First-principles data

Compound	Symmetry	System	Method	Work function [eV]
tetragonal ordered TiCoIrGa0.5Al0.5(101) surface	P-4m2	half a layer of Co termination above 2 Ti	r2SCAN	3.7
Sc7Ge2Te2	Imm2	(011) surface, ending in Sc over Sc and Te	r2SCAN	3.1
TmIrSn	P-62m	(0001) surface, ending in Ir2Sn3 over Tm3Ir	r2SCAN	4.6
rhombohedral P3 S1 Te4 Y8(10-11) surface	R-3m	2 Y termination above PTe2S	r2SCAN+rVV10	3.0
cubic Bi3 Sr1(110) surface	Pm-3m	2 Bi termination above SrBi	r2SCAN+rVV10	4.1
Hf2Al4C5	R-3m	(01-15) surface, ending in Al over 2 C	r2SCAN	4.1
orthorhombic Ba1 Te2(210) surface	Pnma	Ba termination above 2 Te	r2SCAN+rVV10	4.1
Ti2InN MAX phase(10-10) surface	-	half a layer of N termination above Ti2In	r2SCAN	4.2